crystal  case  method  remark  adsorption energy, with more negative values meaning stronger binding [eV]
MoF6 adsorbed on Mo(321) precovered with 10.8 NH per nm²  1.11 nm² cell  optB88-vdW//rev-vdW-DF2  the same calculation in rev-vdW-DF2 missed its lab check on clean surfaces  -2.76